First-principles data

With GFN1-xTB (tight binding), we obtain for neutral interstitial selenium in ZrSSe (P6₃mc) (24-atom cell) a near-Fermi-level density of states (DOS, window half-width ≈ 0.4 eV) of 0.566 states/eV per atom.
With DFT (PBEsol), we obtain for Ru substituting for Co in MoCoSi (F-43m) (12.5% Ru) (remark: doubtful) a near-Fermi-level density of states (DOS, window half-width ≈ 0.4 eV) of 0.913 states/eV per atom and a near-EF spin polarization of 18.29 %.
Calculations on As substituting for Ge (next to 2 Ni, 3 Pd and 1 Pt) in PtPd2NiGe4 (Pm) (25% As) with DFT-LDA yield a near-Fermi-level density of states (DOS, window half-width ≈ 0.4 eV) of 0.391 states/eV per atom.
Calculations on SrHfCd₄Sb₄ (P2/m) with DFT (PBEsol) yield a near-Fermi-level density of states (DOS, window half-width ≈ 0.4 eV) of 0.381 states/eV per atom.
Calculations on the (100) surface of VO2(B) (C2/m) (11.5 Å film) with r2SCAN meta-GGA yield a near-Fermi-level density of states (DOS, window half-width ≈ 0.4 eV) of 0.299 states/eV per atom, a near-EF spin polarization of 98.24 % and a maximum local spin moment of 1.149 Bohr magnetons.
With DFT (PBE), we obtain for ScTaInC (P-6m2) a near-Fermi-level density of states (DOS, window half-width ≈ 0.4 eV) of 0.374 states/eV per atom.
Calculations on a neutral Si vacancy (10-fold site) in CoNiSi4 (R-3m) (24-atom cell) with WC yield a near-Fermi-level density of states (DOS, window half-width ≈ 0.4 eV) of 0.299 states/eV per atom.
With optB88-vdW, we obtain for Zr₄CN₃ (Pm-3m) a near-Fermi-level density of states (DOS, window half-width ≈ 0.4 eV) of 0.289 states/eV per atom.
Calculations on sulfur incorporated on the nitrogen sublattice (site 1 of 3) in TaNb₄N₅ (P-6m2) (1 in 20) with DFT (PBEsol) yield a near-Fermi-level density of states (DOS, window half-width ≈ 0.4 eV) of 0.112 states/eV per atom.
With r2SCAN meta-GGA, we obtain for a neutral silver-on-iridium antisite defect (next to 2 Ag, 2 Ir, 4 Mo and 4 W) in W₄Mo₂Ir₃Ag₃ (Pm) (24-atom cell) a near-Fermi-level density of states (DOS, window half-width ≈ 0.4 eV) of 0.615 states/eV per atom.
Calculations on C substituting for N (next to 4 In and 2 Y) in YIn3N4 (Pm-3m) (1 in 16) with r2SCAN meta-GGA yield a near-Fermi-level density of states (DOS, window half-width ≈ 0.4 eV) of 0.243 states/eV per atom.
With DFT (PBEsol), we obtain for tin ditelluride (I4₁/amd) a near-Fermi-level density of states (DOS, window half-width ≈ 0.4 eV) of 0.631 states/eV per atom.
With vdW-DF, we obtain for antimony incorporated on the silicon sublattice (next to 2 Ge, 1 Ir and 5 Ni) in IrNi₃GeSi₃ (Pm) (16.7% Sb) a near-Fermi-level density of states (DOS, window half-width ≈ 0.4 eV) of 0.319 states/eV per atom.
With r2SCAN+rVV10, we obtain for HfPtSe₄ (P-3m1) a near-Fermi-level density of states (DOS, window half-width ≈ 0.4 eV) of 0.092 states/eV per atom.
With r2SCAN+rVV10, we obtain for NbW₃S₄Te₄ (Pm) (remark: doubtful) a near-Fermi-level density of states (DOS, window half-width ≈ 0.4 eV) of 0.277 states/eV per atom.
Calculations on HfTiV₂O₈ (P1) with r2SCAN meta-GGA yield a near-Fermi-level density of states (DOS, window half-width ≈ 0.4 eV) of 0.258 states/eV per atom, a near-EF spin polarization of 99.82 % and a maximum local spin moment of 0.810 Bohr magnetons.
Calculations on zinc incorporated on the copper sublattice (next to 4 Co, 4 Cu and 4 Fe) in Fe₂Co₃Cu₃ (P4mm) (16.7% Zn) with DFT (PBEsol) yield a near-Fermi-level density of states (DOS, window half-width ≈ 0.4 eV) of 0.841 states/eV per atom, a near-EF spin polarization of -47.71 %, a net spin magnetisation per cell of 19.33 Bohr magnetons and a maximum local spin moment of 2.598 Bohr magnetons.
Calculations on Na₂CdPb (F-43m) with PBE+D3(BJ) yield a near-Fermi-level density of states (DOS, window half-width ≈ 0.4 eV) of 0.204 states/eV per atom.
With DFT (PBEsol), we obtain for Ge substituting for Si (next to 4 Al, 1 Si and 5 W) in W2AlSi3 (P4mm) (1 in 12) a near-Fermi-level density of states (DOS, window half-width ≈ 0.4 eV) of 0.334 states/eV per atom.
Calculations on a neutral vacant scandium site (site 2 of 3) in Sc₅N₄P (R-3m) (30-atom cell) with DFT (PBE) yield a near-Fermi-level density of states (DOS, window half-width ≈ 0.4 eV) of 0.099 states/eV per atom.
With DFT (PBEsol), we obtain for NiAuAg6In4 (Cm) a near-Fermi-level density of states (DOS, window half-width ≈ 0.4 eV) of 0.350 states/eV per atom and an excess enthalpy over a mechanical mixture of Pm NiAg₃In₂ and Pm AuAg₃In₂ of 0.208 meV atom⁻¹.
Calculations on Ta3Pb3Se4S2 (P321) with DFT (PBE) (remark: doubtful) yield a near-Fermi-level density of states (DOS, window half-width ≈ 0.4 eV) of 0.358 states/eV per atom.
Calculations on Mn substituting for Hf in HfNb2 (P-3m1) (8.33% Mn) with r2SCAN meta-GGA yield a near-Fermi-level density of states (DOS, window half-width ≈ 0.4 eV) of 1.298 states/eV per atom.
With GFN1-xTB (tight binding), we obtain for As substituting for Ge (site 4 of 7) in SnGe7Si2 (Cm) (1 in 21) a near-Fermi-level density of states (DOS, window half-width ≈ 0.4 eV) of 0.147 states/eV per atom.
With DFT (PBE), we obtain for Fe₂Pd₃Pt₃ (Fmm2) a near-Fermi-level density of states (DOS, window half-width ≈ 0.4 eV) of 0.965 states/eV per atom, a near-EF spin polarization of -19.65 %, a maximum local spin moment of 3.144 Bohr magnetons and an excess enthalpy over a mechanical mixture of Pmmm FePd₃ and Pmmm FePt₃ of -32.82 meV atom⁻¹.
Calculations on SnGeSi (P-3m1) with DFT (PBE) yield a near-Fermi-level density of states (DOS, window half-width ≈ 0.4 eV) of 0.071 states/eV per atom.
Calculations on a substitutional silver atom in indium (Im-3m) (1 in 32) with r2SCAN meta-GGA (remark: doubtful) yield a near-Fermi-level density of states (DOS, window half-width ≈ 0.4 eV) of 0.461 states/eV per atom.
With rev-vdW-DF2, we obtain for NbW₃Se₈ (Pmm2) a near-Fermi-level density of states (DOS, window half-width ≈ 0.4 eV) of 0.315 states/eV per atom.
With r2SCAN meta-GGA, we obtain for CsKNO₈I (I-4m2) (remark: doubtful: the average over energy may be far from the value at the Fermi level itself, and can even change the other way) a near-Fermi-level density of states (DOS, window half-width ≈ 0.4 eV) of 0.639 states/eV per atom.
With DFT-LDA, we obtain for a neutral Ti vacancy in 1T-TiS2 (P-3m1) (under +1.5% of biaxial strain in the (0001) plane, 27-atom cell) (remark: doubtful: the cell, or its vacuum, may be too small for this result) a near-Fermi-level density of states (DOS, window half-width ≈ 0.4 eV) of 0.284 states/eV per atom.
With GFN1-xTB (tight binding), we obtain for a neutral selenium-on-molybdenum antisite defect in TiMoS₂Se₂ (P3m1) (24-atom cell) (remark: doubtful: it relaxed to a cell whose proportions differ from the given one's by over 8%) a near-Fermi-level density of states (DOS, window half-width ≈ 0.4 eV) of 0.648 states/eV per atom.
Calculations on zinc incorporated on the tin sublattice in cubic niobium-tin (25% Zn) with r2SCAN meta-GGA yield a near-Fermi-level density of states (DOS, window half-width ≈ 0.4 eV) of 1.182 states/eV per atom.